r2SCAN run on TiSiC2 (space group P-4m2), (100) surface, 4.8 Å film finished: surface energy = 2.2 J/m²
PET-OMat-S (machine-learned potential) run on pyrite-type SiN2 (110), 9.4 Å film finished: surface energy = 4.1 J/m²